DFT results

Q: What does r2SCAN meta-GGA give for Mg2CuAu3Zn10 in Cm?
A: The Cu-site bond length averaged over the 11 nearest neighbours is 2.683 Å.